Q: What does SG4 give for CoPS(010) (space group #14) (10.7 Å film)?
A: The conduction band minimum below the vacuum level is 4.8 eV.

Q: What does PBEsol give for tetragonal KBH4(100) (11.6 Å film)?
A: The conduction band minimum below the vacuum level is 1.0 eV.

Q: What does HISS give for Pb2SeTe(100) (space group #141) (9.4 Å film)?
A: The conduction band minimum below the vacuum level is 3.7 eV.

Q: What does HSE06 give for the (100) surface of Hg2ZnS3 (space group Cmc21) (18.1 Å film)?
A: The conduction band minimum below the vacuum level is 4.6 eV.

Q: What does MS1 give for orthorhombic CaZrO3(001) (space group #62) (5.6 Å film)?
A: The conduction band minimum below the vacuum level is 1.8 eV.

Q: What does PBEsol give for RbTlCdSe2(010) (space group #12) (6.6 Å film)?
A: The conduction band minimum below the vacuum level is 2.5 eV.

Q: What does HSE06 give for a (11-20)-oriented slab of HgGeS (about 9 Å thick, with Sn for the outermost Ge)?
A: The conduction band minimum below the vacuum level is 3.9 eV.

Q: What does r2SCAN give for Ga4AlAs5(100) (space group #44) (4.0 Å film)?
A: The conduction band minimum below the vacuum level is 3.6 eV.

Task: estimate the HSE06 result for CsMoTeO6(11-20) (space group #149) (5.4 Å film) (remark: doubtful).
Answer: conduction band minimum below the vacuum level 4.6 eV

Q: What does LDA give for CuIrS2(100) (space group #12) (11.7 Å film)?
A: The conduction band minimum below the vacuum level is 3.8 eV.

Task: estimate the PBEsol result for double perovskite Sr2YTaO6(010) (11.7 Å film).
Answer: conduction band minimum below the vacuum level 2.1 eV

Task: estimate the r2SCAN result for the (010) surface of AgHg2InS4 (space group Cm) (10.3 Å film).
Answer: conduction band minimum below the vacuum level 4.7 eV

Q: What does HSE06 give for the (11-20) surface of Ba2NH (space group P-3m1) (5.8 Å film)?
A: The conduction band minimum below the vacuum level is 1.1 eV.

Q: What does vdW-DF2 give for CuBi3O6(110) (space group #10) (12.6 Å film)?
A: The conduction band minimum below the vacuum level is 5.1 eV.

Q: What does HSE06 give for Pb3SSeTe(100) (space group #12) (6.5 Å film)?
A: The conduction band minimum below the vacuum level is 4.2 eV.

Task: estimate the PBEsol result for MgLaNO(100) (space group #29) (5.7 Å film).
Answer: conduction band minimum below the vacuum level 1.7 eV

Task: estimate the PBEsol result for the (001) surface of CoVO4 (space group C2/m) (17.8 Å film).
Answer: conduction band minimum below the vacuum level 5.7 eV

Q: What does HSE06 give for a sheet of Cr2Se2ClI (space group Pmm2) (2 layers) (remark: doubtful)?
A: The conduction band minimum below the vacuum level is 6.2 eV.

Q: What does r2SCAN give for Bi2SSe2(001) (space group #62) (11.5 Å film)?
A: The conduction band minimum below the vacuum level is 4.2 eV.

Task: estimate the r2SCAN result for Sr5SSe4(100) (space group #139) (6.5 Å film).
Answer: conduction band minimum below the vacuum level 2.3 eV

Q: What does LDA give for LiInS2(100) (space group #33) (13.8 Å film)?
A: The conduction band minimum below the vacuum level is 4.5 eV.

Task: estimate the r²SCAN+D3(BJ) result for Cu2GeS2Se(010) (space group #44) (16.8 Å film).
Answer: conduction band minimum below the vacuum level 4.6 eV

Q: What does r2SCAN give for OII-HfO2(010) (9.9 Å film)?
A: The conduction band minimum below the vacuum level is 3.4 eV.
Experiment gives HfO2 (phase not stated) an electron affinity of 2.5 eV.

Task: estimate the HSE06 result for LiCl(101) (space group #136) (10.1 Å film).
Answer: conduction band minimum below the vacuum level 1.4 eV

Q: What does PBEsol give for YLuS3(110) (space group #63) (7.1 Å film)?
A: The conduction band minimum below the vacuum level is 4.3 eV.

Task: estimate the LDA result for As substituting for Se (site 2 of 3) in a sheet of PdSe6I2 (1 in 24).
Answer: conduction band minimum below the vacuum level 5.1 eV

Q: What does PBEsol give for CaZnPH(11-20) (space group #166) (9.9 Å film)?
A: The conduction band minimum below the vacuum level is 3.1 eV.

Q: What does r2SCAN give for Cs2MoOCl5(100) (space group #107) (14.3 Å film)?
A: The conduction band minimum below the vacuum level is 4.5 eV.

Q: What does LDA give for Ga2AlBAs4(11-20) (space group #160) (3.9 Å film)?
A: The conduction band minimum below the vacuum level is 3.9 eV.

Task: estimate the PBEsol result for Zn2STe(11-20) (space group #160) (8.1 Å film).
Answer: conduction band minimum below the vacuum level 3.6 eV

Q: What does PBEsol give for CdSnO3(11-20) (space group #161) (11.1 Å film)?
A: The conduction band minimum below the vacuum level is 5.8 eV.

Task: estimate the HISS result for Ag2HgGeSSe3(010) (space group #8) (12.4 Å film).
Answer: conduction band minimum below the vacuum level 4.8 eV